{"compound": "Li2Ni3SbO8", "space_group": "R-3m", "method": "DFT (PBEsol)", "density of states within about 0.4 eV of the Fermi level [states/eV per atom]": 0.402, "spin polarisation near the Fermi level [%]": 87.48, "largest spin moment on one atom [μB]": 0.731}